bcc Mo asymmetric Σ75 (3 4̄ 0)/(2 1̄1 10) GB, 52.2° misorientation, with interstitial C, MLIP stability rank 118/140 (rank 1 most stable), solute coverage 0.67 atoms/nm²; PBEsol + Landauer transport (remark: the same calculation in r2SCAN missed its lab check on pure metals' clean boundaries); ΔRA relative to the clean boundary: 0.027 fΩ m²; specific resistance (resistance × area): 0.933 fΩ m²; electron reflection coefficient R (mean), (3 4̄ 0) side incidence: 53.5 %; electron reflection coefficient R (mean), (2 1̄1 10) side incidence: 52.8 %; Landauer conductance divided by cross-sectional area: 0.5695 ×10¹⁵ S/m²